First-principles data

- C-type scandium oxide, La(Sc) center, on the 8a site with 6 O neighbours at a mean 2.12 Å: r²SCAN with HSE06 band edges highest stable charge state 2 e